First-principles data

La4Bi2O9 (P1), element: Bi / r2SCAN, with a core hole / mean Bi 4f7/2 core-level binding energy from core-hole calculations 157.33 eV / span of 4f7/2 XPS binding energies over all bismuth sites 0.20 eV